| Formula | System | Functional | Remark | Result |
|---|---|---|---|---|
| amorphous Al2O3 surface at a coverage of 7.2 OH per nm² | C atom (in C12H31N4W; bonded to 3 H and C; one of 6 alike) of reacted W(NtBu)2(NMe2)2 (turned into C12H31N4W (with H from the slab, on O)), coverage 0.45 × 10¹⁴ cm⁻² | PBEsol ΔSCF on r2SCAN+rVV10 geometries | its lab check passed, but had no case like this; one small patch, and a learned potential made the glass; the surface is metastable, as it has a lower form; other products may be lower | C 1s XPS peak position on a binding-energy scale zeroed at the adsorbate-free surface's vacuum level and calibrated with one measured line 290.23 eV |
| β-Si3N4(0001) (6.0 NH2/nm², 6.0 NH/nm²) | C atom (in C8H11O2Si; bonded to 2 C and Si) of the adsorbed product of the step N-H* + SiPh(OMe)3 → N-SiPh(OMe)2* + MeOH, coverage 0.67 × 10¹⁴ cm⁻² | PBEsol ΔSCF on r2SCAN+rVV10 geometries | its lab check passed, but had no case like this; the product may have lower forms | C 1s XPS peak position on a binding-energy scale zeroed at the adsorbate-free surface's vacuum level and calibrated with one measured line 288.62 eV |
| bare Ru(0001) | C atom (in C2H6Pt; bonded to 3 H and Pt; one of 2 alike) of reacted Pt(MeCp)Me3 (split into C2H6Pt (on Ru), C6H7 (on Ru) and CH3 (on Ru)), coverage 0.99 per nm² | PBEsol ΔSCF on r2SCAN+rVV10 geometries | its lab check passed, but had no case like this; other products may be lower | BE(C 1s) relative to the Fermi edge with single-line experimental calibration 283.39 eV |
| amorphous SiO2 surface at a coverage of 4.1 OH per nm² | C atom (in C4H8O; bonded to 2 H and 2 C; C-C 1.52 Å) of reacted butanal (inserted into a surface Si-O bond), coverage 0.69 × 10¹⁴ cm⁻² | HSE06 ΔSCF on r2SCAN+rVV10 geometries | its lab check passed, but had no case like this; one small patch, and a learned potential made the glass; the surface is metastable, as it has a lower form; other products may be lower | C 1s XPS peak position on a binding-energy scale zeroed at the adsorbate-free surface's vacuum level and calibrated with one measured line 290.22 eV |
| TiN(100) (clean surface) | C atom (in C8H10O2Ru; bonded to O and Ru; C-O 1.19 Å, C-Ru 1.80 Å) of the adsorbed product of the step Ru(dmbd)(CO)3 → Ru(dmbd)(CO)2* + CO* (dmbd = 2,3-dimethylbutadiene), coverage 0.86 × 10¹⁴ cm⁻² | RPBE ΔSCF on r2SCAN+rVV10 geometries | its lab check passed, but had no case like this; the product may have lower forms | BE(C 1s) relative to the Fermi edge with single-line experimental calibration 286.15 eV |
| gaseous 1,3-dimethylimidazol-2-ylidene (IMe) | C atom (bonded to 2 N), gas phase, single molecule | PBEsol ΔSCF on r2SCAN+rVV10 geometries | - | C 1s core ionization energy (vacuum-level reference, calibrated using one measured peak) 290.19 eV; C 1s core-level shift with respect to C bound to 4 H atoms in gaseous CH4 -0.65 eV |
| gaseous bis(1-dimethylamino-2-propoxo)nickel (Ni(dmap)2) | C atom (bonded to H, O and 2 C; one of 2 alike), isolated molecule | HSE06 ΔSCF on r2SCAN+rVV10 geometries | its lab check passed, but lacked some of these elements | C 1s core ionization energy (vacuum-level reference, calibrated using one measured peak) 291.05 eV; C 1s core-level shift with respect to C bound to 4 H atoms in gaseous CH4 0.21 eV |
| fluorinated monoclinic HfO2(-111), with 18.3 F per nm² | C atom (bonded to 3 H and C) of intact adsorbed EtSH, coverage 0.76 per nm² | PBEsol ΔSCF on r2SCAN+rVV10 geometries | its lab check passed, but had no case like this; the surface is metastable, as it has a lower form; a bond of the surface opens | C 1s XPS peak position on a binding-energy scale zeroed at the adsorbate-free surface's vacuum level and calibrated with one measured line 291.01 eV |
| pristine Mo(110) | C atom (in C8H13Pt; bonded to H and 2 C, and to 3 Mo of the surface; one of 2 alike) of the adsorbed product of the step Pt(MeCp)Me3 → Pt(MeCp)Me2* + Me*, coverage 0.89 × 10¹⁴ cm⁻² | PBEsol ΔSCF on r2SCAN+rVV10 geometries | its lab check passed, but had no case like this; the product may have lower forms | BE(C 1s) relative to the Fermi edge with single-line experimental calibration 284.51 eV |
| (2×2)-O_fcc/Ir(111) at θ_O = 0.25 | C atom (bonded to O and 2 C) of intact adsorbed acetone, coverage 0.98 × 10¹⁴ cm⁻² | RPBE ΔSCF on r2SCAN+rVV10 geometries | - | BE(C 1s) relative to the Fermi edge with single-line experimental calibration 285.83 eV |
| clean amorphous InGaZnO4 | C atom (bonded to 3 H and In; C-In 2.16 Å) of intact adsorbed (3-dimethylaminopropyl)dimethylindium, coverage 0.86 × 10¹⁴ cm⁻² | PBEsol ΔSCF on r2SCAN+rVV10 geometries | its lab check passed, but had no case like this; one small patch, and a learned potential made the glass; partly dissociated, with a bond stretched by over 18%; at best metastable, as a reacted form is lower | C 1s XPS peak position on a binding-energy scale zeroed at the adsorbate-free surface's vacuum level and calibrated with one measured line 290.13 eV |
| gaseous 1-dimethylamino-2-methyl-2-propanol (Hdmamp) | C atom (bonded to 3 H and N; one of 2 alike), gas phase, single molecule | RPBE ΔSCF on r2SCAN+rVV10 geometries | - | C 1s core ionization energy (vacuum-level reference, calibrated using one measured peak) 291.30 eV; C 1s core-level shift with respect to C bound to 4 H atoms in gaseous CH4 0.46 eV |